DFT results

Q: What does r2SCAN give for Ta2RuPt in C2/m?
A: The absolute value of the nuclear quadrupole coupling constant of ruthenium is 68.5 MHz and the highest pure quadrupole resonance frequency of ruthenium is 20.4 MHz.